DFT results

ZnS2C2O6F6 (space group R-3) was studied in r2SCAN+rVV10, where its computed smallest direct gap equals 6.933 eV.
Within DFT (PBEsol), the (101) surface of NbPt3Al2 (space group P4/mmm) (10.9 Å film) is found to have a work function of 4.61 eV.
HfTaMn2(110) (space group P4/mmm) (6.5 Å thick film) was studied in MACE-MPA-0 (machine-learned potential), where its surface energy equals 2.28 J/m².
Within hybrid DFT (HSE06), ScNiSi3(100) (space group Cmmm) (5.7 Å thick film) (remark: doubtful: it includes the strain energy of another functional's geometry) is found to have a surface energy of 1.73 J/m².